Computed values

At the r²SCAN+rVV10 level, As$_3$Ba$_2$Ta (Pnma, No. 62) shows a mass density of 6.06 g/cm³, a signed distance to the hull of all other phases (positive above) of 17 meV per atom and an atomization energy per atom of 4.75 eV per atom. At the r2SCAN level, the BaCsFO$_6$Ta$_2$(001) surface (P4/mmm, No. 123) shows a γ$_{surf}$ of 0.3 J/m². At the HSE06 level, HgTe$_5$Zn$_4$ (I$\bar{4}$, No. 82) shows a theoretical minimum direct energy gap of 1.70 eV and a theoretical SOC-corrected band gap of 1.40 eV. At the a learned potential, on slabs that it relaxed and DFT didn't level, AlNi$_2$SiSr (P4/nmm, No. 129) shows a weighted surface energy ⟨γ⟩ from the Wulff construction (slabs optimised with an ML potential, not with DFT) of 0.73 J/m², an area fraction of the dominant facet family in the Wulff shape (MLIP-relaxed slabs, no DFT relaxation) of 63 %, a flatness of the equilibrium crystal shape from slabs relaxed with a machine-learning potential rather than DFT of 3.29, an elongation of the equilibrium crystal shape from slabs relaxed with a machine-learned potential rather than DFT of 1 and an ECS sphericity from MLFF-relaxed slabs without DFT relaxation of 0.73.